Computed values

formula; system; method; remark; result
an O vacancy with added NH near the interface of amorphous HfO2 on amorphous InGa3Zn2O8; 0.7 Å into the amorphous InGa3Zn2O8 from interface 1; hybrid DFT (HSE06); "one site in one model; the passivant doesn't stay bonded at the defect; this method missed its lab check"; isotropic 14N hyperfine splitting constant of the atom bearing the most spin density, in the +5 charge state 48.8 MHz
MeOH adsorbed on bare α-Al2O3(1-102); intact molecule, surface coverage 0.82 nm^-2; r²SCAN+rVV10; -; binding energy to the surface (negative if bound) -1.80 eV
GaN (gallium nitride); Sn_Ga–F_i pair, charge 0, Cs symmetry, local vibrational mode: the 3rd highest of 6, mostly of atoms other than the defect's F; HSE06 at r²SCAN's lattice; may lie within the host's longitudinal optical band; harmonic wavenumber 785 1/cm
interstitial O atom in the vicinity of the a-HfO2/a-InGaZnO4 interface; located 6.9 Å from interface 2 within a-InGaZnO4, at q = 0 bonded to 1 In + 1 O + 1 Zn, at q = -2 bonded to 1 Ga + 3 Zn; hybrid DFT (HSE06); "one site in one model; the glass itself may hold the carrier; includes a wider rearrangement of the stack; the defect moves or rebonds away from this site; not converged with the cell's size; its depth differs with its charge; this method missed its lab check; includes rebonding"; mass-weighted distortion ΔQ (0/-2) 26.9 amu^½ Å